Calculated properties

Compound & Symmetry & Method & Result \\
\hline
ZnCu$_2$Ni & P4/mmm, #123 & DFT (r2SCAN) & bulk modulus 167 GPa \\
BaPd2GeAs & I4/mmm & DFT (r2SCAN) & net moment 0.0 μB/atom \\